Simulation summary

[GGA-PBEsol] W₅Mo (P4/mmm, #123): density of states within about 0.2 eV of the Fermi level = 0.508 states/eV per atom
[HSE] MgLa3Al2 (P-3m1), (11-20) surface, 8.0 Å film: density of states within about 0.2 eV of the Fermi level = 0.754 states/eV per atom